r2SCAN+U run on LaV0.875Sc0.125O3 in P21/c, random alloy finished: average magnitude of the local V spin moment (atomic spheres) = 1.49 Bohr magnetons
DFT (r2SCAN) run on V0.25Nb0.75Pt2 in Immm, random alloy finished: average magnitude of the local V spin moment (atomic spheres) = 0.85 Bohr magnetons
r2SCAN+U run on Ba2Mn0.25Zn0.75ReO6 in Fm-3m, no. 225, configurationally random alloy finished: average magnitude of the local Mn spin moment (atomic spheres) = 4.14 Bohr magnetons, average magnitude of the local Re spin moment (atomic spheres) = 0.41 Bohr magnetons
r2SCAN+U run on BaMo0.2Zr0.8(PO4)2 in C2/m, no. 12, configurationally random alloy finished: average magnitude of the local Mo spin moment (atomic spheres) = 1.11 Bohr magnetons
r2SCAN+rVV10 run on (BixCr1−x)2S3 (x = 0.625) in P1, no. 1, configurationally random alloy (remark: The cell didn't keep the structure that is given, since its atoms moved up to 1.3 Å from their sites, so its values are those of a distorted form) finished: average magnitude of the local Cr spin moment (atomic spheres) = 2.78 Bohr magnetons
DFT (r2SCAN) run on Zr2Co0.75Ir0.25 in I4/mcm, random alloy finished: average magnitude of the local Co spin moment (atomic spheres) = 0.89 Bohr magnetons
r2SCAN+rVV10 run on VxTi1−xTe2 (x = 0.476) in P-3m1, no. 164, configurationally random alloy finished: average magnitude of the local Ti spin moment (atomic spheres) = 0.11 Bohr magnetons, average magnitude of the local V spin moment (atomic spheres) = 1.71 Bohr magnetons, average magnitude of the local Te spin moment (atomic spheres) = 0.07 Bohr magnetons
r2SCAN+U run on CaV0.5Sc1.5O4 in P21/c, random alloy finished: average magnitude of the local V spin moment (atomic spheres) = 1.51 Bohr magnetons
r2SCAN+U run on NixZn1−xO (x = 0.625) in Fm-3m, no. 225, configurationally random alloy finished: average magnitude of the local Ni spin moment (atomic spheres) = 1.67 Bohr magnetons
DFT (r2SCAN) run on NbxCr1−xB2 (x = 0.75) in P6/mmm, no. 191, configurationally random alloy finished: average magnitude of the local Cr spin moment (atomic spheres) = 2.55 Bohr magnetons
DFT (r2SCAN) run on GdBiSn2O7 in Fd-3m, random alloy (remark: The cell didn't keep the structure that is given, since the atoms of one kind of site moved 0.21 Å together, so its values are those of a distorted form) finished: average magnitude of the local Gd spin moment (atomic spheres) = 6.85 Bohr magnetons
DFT (r2SCAN) run on Cr0.75Nb2.25B4 in Immm, no. 71, configurationally random alloy finished: average magnitude of the local Cr spin moment (atomic spheres) = 1.96 Bohr magnetons
DFT (r2SCAN) run on (CoxCr1−x)2B (x = 0.25) in I4/mcm, no. 140, configurationally random alloy finished: average magnitude of the local Cr spin moment (atomic spheres) = 1.05 Bohr magnetons, average magnitude of the local Co spin moment (atomic spheres) = 1.09 Bohr magnetons
r2SCAN+U run on GdVxAl1−xO3 (x = 0.25) in Pnma, no. 62, configurationally random alloy finished: average magnitude of the local Gd spin moment (atomic spheres) = 6.86 Bohr magnetons, average magnitude of the local V spin moment (atomic spheres) = 1.47 Bohr magnetons
r2SCAN+U run on Zn(VxCr1−x)2O4 (x = 0.25) in Fd-3m, no. 227, configurationally random alloy finished: average magnitude of the local Cr spin moment (atomic spheres) = 2.43 Bohr magnetons, average magnitude of the local V spin moment (atomic spheres) = 1.51 Bohr magnetons
r2SCAN+rVV10 run on (AsxNi1−x)2Se3 (x = 0.625) in P21/c, no. 14, configurationally random alloy (remark: The cell didn't keep the structure that is given, since its atoms moved up to 1.1 Å from their sites and it was strained by 7%, so its values are those of a distorted form) finished: average magnitude of the local Ni spin moment (atomic spheres) = 0.42 Bohr magnetons
DFT (r2SCAN) run on La3Ir0.625Ta0.375O7 in Cmcm, no. 63, configurationally random alloy finished: average magnitude of the local Ir spin moment (atomic spheres) = 0.79 Bohr magnetons, average magnitude of the local O spin moment (atomic spheres) = 0.05 Bohr magnetons
DFT (r2SCAN) run on CoNiB in I4/mcm, no. 140, configurationally random alloy finished: average magnitude of the local Ni spin moment (atomic spheres) = 0.22 Bohr magnetons, average magnitude of the local Co spin moment (atomic spheres) = 1.42 Bohr magnetons
r2SCAN+U run on Ta2V0.667Mg0.333O6 in P42/mnm, no. 136, configurationally random alloy finished: average magnitude of the local V spin moment (atomic spheres) = 2.14 Bohr magnetons
DFT (r2SCAN) run on MnxZn1−xPd (x = 0.75) in P4/mmm, no. 123, configurationally random alloy finished: average magnitude of the local Mn spin moment (atomic spheres) = 4.11 Bohr magnetons
r2SCAN+U run on CoxMg1−xCrO4 (x = 0.25) in Cmcm, no. 63, configurationally random alloy finished: average magnitude of the local Co spin moment (atomic spheres) = 2.58 Bohr magnetons
DFT (r2SCAN) run on Cu3V0.5As1.5O8 in P-1, no. 2, configurationally random alloy finished: average magnitude of the local Cu spin moment (atomic spheres) = 0.67 Bohr magnetons
DFT (r2SCAN) run on CoxFe1−xB (x = 0.5) in Pnma, no. 62, configurationally random alloy finished: average magnitude of the local Fe spin moment (atomic spheres) = 1.85 Bohr magnetons, average magnitude of the local Co spin moment (atomic spheres) = 0.27 Bohr magnetons
DFT (r2SCAN) run on YBiIr2O7 in Fd-3m, no. 227, configurationally random alloy finished: average magnitude of the local Ir spin moment (atomic spheres) = 0.07 Bohr magnetons